Simulation summary

r2SCAN run on Mg₂Cd₃S₅ in R3̄m, #166, +2% (101̄0) biaxial strain finished: calculated band-gap energy = 1.39 eV
PBEsol run on CsBrF2 in Pnnm, +1% biaxial strain in the (010) plane finished: calculated band-gap energy = 3.42 eV
GW (G₀W₀@r2SCAN) run on magnesium oxide in Pm3̄m, #221 finished: calculated band-gap energy = 4.90 eV [lab value: MgO (phase not stated): band gap = 7.8 eV (bulk value, approximate)]
HSE06 run on MoAu3 in R-3m, on the lattice of MoPd3 finished: calculated band-gap energy = 0.00 eV